DFT results

r²SCAN predicts that Sr₂RuPtIn₄ in Amm2 has a reflectivity at 450 nm of 48 %, a reflectivity at 550 nm of 49 %, a reflectivity at 633 nm of 52 % and a reflectivity at 650 nm of 52 %.
r²SCAN gives MgPd8Cu2 in C2/m a shear modulus G of 50.4 GPa, an elastic modulus of 137 GPa, a Poisson's ratio ν of 0.36, a volumetric mass density of 10.5 g cm⁻³, an inverse volume compressibility of 164 GPa and a universal anisotropy of 2.1.